Calculated properties

Within DFT (PBEsol), Sc$_4$Rh$_4$TeS$_3$ (P$\bar{4}$3m) is found to have an atomic volume of 17.6 Å³/atom. Within r2SCAN+SOC, Ba$_2$Zn$_2$SiAl (P$\bar{6}$m2) is found to have an atomic volume of 28.4 Å³/atom.